First-principles data

Formula	Space group	Case	Theory	Result
YSc$_2$In$_2$N$_5$	R$\bar{3}$m	-1.5% biaxial strain in the (0001) plane	PBE	theoretical minimum direct band gap 1.714 eV
ordered HgS0.25Se0.25Te0.5	P3m1	-	PBE	volume 32.9 Å3/atom
face-centered cubic W	-	-	WC	average DOS within approximately ±0.2 eV of the Fermi level 1.262 states/eV per atom; Fermi-surface average of v$_F$ 4.831 10⁵ m/s
AlBN$_2$	P3m1	+2.25% shear strain between [1-100] and [11-20]	GW (G0W0@PBE)	theoretical energy gap 5.59 eV